Crystal; Theory; Remark; Result
perovskite NdScO₃ (001) on cubic RbAu (110); r²SCAN+rVV10 with HSE06 band edges; 4f levels left out; "valence offset (film less substrate) -2.49 eV; conduction offset (film less substrate) 3.45 eV"
Tl(0001) on TiO2(101) (anatase structure); r²SCAN+rVV10; this method failed a lab check: a work of adhesion's change between two substrates; "work of separation 0.530 J/m²; work of adhesion (at most twice the metal's surface energy) 0.526 J/m²; contact angle 83.1 degrees"